Simulation summary

α-TeO2, (101)-oriented surface, slab: large by the study of adsorption in HSE06+D4 (starting from r2SCAN's structures) => OH adsorption energy (HSE06+D4) 1.61 eV
corundum-type Mg4Ta2O9 (space group P-3c1), (0001) surface, slab: large by the study of adsorption in HSE06+D4 (starting from r2SCAN's structures) => OH adsorption energy (HSE06+D4) 2.05 eV